Simulation summary

## YScSb$_2$ (P$\bar{3}$m1, no. 164)
LDA results
remark: doubtful: it includes the strain energy of another functional's geometry
E$_f$: -1.06 eV/atom

## Mg$_5$In (Cmmm, no. 65)
HSE06 results
density of electronic states g(E) within roughly 0.4 eV on either side of the Fermi level: 0.385 states/eV per atom

## ordered Hf$_{0.2}$Ti$_{0.8}$C (I4/mmm, no. 139), neutral point defect V$_{Ti}$ (site 2 of 2), 50-site supercell
r2SCAN results
remark: doubtful: the cell's symmetry or starting geometry may have kept it from a lower structure
mean outward displacement of first-shell atoms from the defect site: 0.077 Å
displacement d$_{max}$ of the most displaced host atom: 0.091 Å

## Y$_2$Pt$_4$Ge$_3$Si (P$\bar{4}$m2, no. 115), neutral point defect Ge$_{i}$, 30 atoms per supercell, pure elements as reference
PBEsol results
formation energy: 2.48 eV

## Fe$_4$PtNi$_3$ (Pmma, no. 51), neutral point defect V$_{Ni}$ (site 2 of 3), 32-site supercell
PBEsol results
density of electronic states g(E) within roughly 0.4 eV on either side of the Fermi level: 0.947 states/eV per atom
spin polarization near the Fermi level: -31.36 %
net spin magnetic moment per cell: 50.11 Bohr magnetons
largest local magnetic moment (spin contribution): 2.700 Bohr magnetons

## AuCu$_4$MgZn$_3$ (Fmm2, no. 42)
r2SCAN results
density of electronic states g(E) within roughly 0.4 eV on either side of the Fermi level: 0.268 states/eV per atom
energy of mixing ΔE$_{mix}$ (reference states: AuCu$_4$Zn$_4$ and AuCu$_4$Mg$_4$, both in space group I4/mmm): -9.012 meV/atom

## Na$_2$Pd$_3$O$_4$ (Immm, no. 71), point defect Fe$_{Pd}$ (site 2 of 2), 1 in every 12 substituted
PBEsol results
energy of substitution: -0.44 eV

## Hf$_4$AuGeN$_2$ (P$\bar{6}$m2, no. 187)
r2SCAN results
unit-cell parameter a: 3.245 Å
unit-cell edge length c: 13.59 Å

## LiNbO3-type ZnTiO3 (R3c)
DD-r2SCANH results
computed max. energy gap near E$_F$: 5.050 eV
computed energy separation between the highest filled and lowest empty states: 5.050 eV
measured: ZnTiO3 (R-3): band gap 3.1 eV

## Ta$_2$NbW$_4$ (Cm, no. 8), neutral point defect W$_{Ta}$ (14-fold site), 28-site supercell
r2SCAN results
density of electronic states g(E) within roughly 0.4 eV on either side of the Fermi level: 0.592 states/eV per atom

## Sr4Cd2Bi3Sb (Cm)
PBEsol results
energy of mixing ΔE$_{mix}$ (reference states: Sr$_2$CdSb$_2$ and Sr$_2$CdBi$_2$, both in space group Cmc21): 0.695 meV/atom

## Nb$_2$WGe$_2$ (P4/mbm, no. 127)
LDA results
density of electronic states g(E) within roughly 0.4 eV on either side of the Fermi level: 0.615 states/eV per atom

## MgZn$_2$Te$_3$ (Cc, no. 9), (010) facet, 13.2 Å thick film
PBEsol results
computed bandgap: 1.89 eV

## WMo3 (Fm-3m), (110) surface, 4.4 Å film
r2SCAN results
work function φ: 4.40 eV

## Ti$_6$GaC (R$\bar{3}$, no. 148), point defect P$_{C}$, 1 in every 4 substituted
LDA results
remark: doubtful: it includes the strain energy of another functional's geometry
energy of substitution: 0.66 eV

## PtPd5 (C2/m), neutral Pd vacancy (site 3 of 3), 36-atom cell, Pt-rich
r2SCAN results
formation energy: 1.27 eV